DFT results

r²SCAN+rVV10 gives a shorted capacitor of polar (Pca21) Hf0.5Zr0.5O2 (001) between RuAl(110) electrodes (8 cation planes thick, ordered alloy, CsCl-type RuAl strained to fit the film, abrupt single-domain model, polarization counted from cubic fluorite, with 1/2 N added for each outermost cation at its top interface, polarized away from the top interface, planes counted from the interface that the polarization points away from) (remark: not checked against measurements) a local density of states at the Fermi energy in cation plane 7 of 0.0045 per eV per cation and a local density of states at the Fermi energy in cation plane 8 of 0.092 per eV per cation.